La2MnScS5 (Cmc21) by r²SCAN (remark: metallic, and in good metals electrons carry most of the heat) -> ratio of bulk modulus to shear modulus 2.05, longitudinal speed of sound 5.18 km/s, vt 2.82 km/s, average acoustic velocity 3.15 km/s, Debye temperature θD 336 K, theoretical minimum κL 0.77 W m-1 K-1
BaSr2Au2 (P21/m) by r²SCAN (remark: metallic, and in good metals electrons carry most of the heat) -> ratio of bulk modulus to shear modulus 2.30, longitudinal speed of sound 2.62 km/s, vt 1.37 km/s, average acoustic velocity 1.54 km/s, Debye temperature θD 138 K, theoretical minimum κL 0.27 W m-1 K-1
CoAs2Te2O10 (P-1) by r2SCAN+U -> ratio of bulk modulus to shear modulus 1.82, longitudinal speed of sound 5.82 km/s, vt 3.28 km/s, average acoustic velocity 3.65 km/s, Debye temperature θD 485 K, theoretical minimum κL 1.4 W m-1 K-1
Ba2NdMoO6 (C2/m) by r2SCAN+U -> ratio of bulk modulus to shear modulus 2.99, longitudinal speed of sound 5.48 km/s, vt 2.64 km/s, average acoustic velocity 2.96 km/s, Debye temperature θD 353 K, theoretical minimum κL 0.96 W m-1 K-1
Y2ZnIn2 (C2/m) by r²SCAN (remark: metallic, and in good metals electrons carry most of the heat) -> ratio of bulk modulus to shear modulus 1.62, longitudinal speed of sound 4.41 km/s, vt 2.57 km/s, average acoustic velocity 2.85 km/s, Debye temperature θD 291 K, theoretical minimum κL 0.63 W m-1 K-1
Ruddlesden-Popper barium orthoplumbate (I4/mmm) by r²SCAN -> ratio of bulk modulus to shear modulus 2.05, longitudinal speed of sound 4.69 km/s, vt 2.55 km/s, average acoustic velocity 2.85 km/s, Debye temperature θD 325 K, theoretical minimum κL 0.80 W m-1 K-1
K2PbCu(NO2)6 (Fmmm) by r²SCAN -> ratio of bulk modulus to shear modulus 2.97, longitudinal speed of sound 3.81 km/s, vt 1.84 km/s, average acoustic velocity 2.07 km/s, Debye temperature θD 257 K, theoretical minimum κL 0.73 W m-1 K-1
SrCaZn2 (R3m) by r²SCAN (remark: metallic, and in good metals electrons carry most of the heat) -> ratio of bulk modulus to shear modulus 2.11, longitudinal speed of sound 3.27 km/s, vt 1.76 km/s, average acoustic velocity 1.97 km/s, Debye temperature θD 185 K, theoretical minimum κL 0.38 W m-1 K-1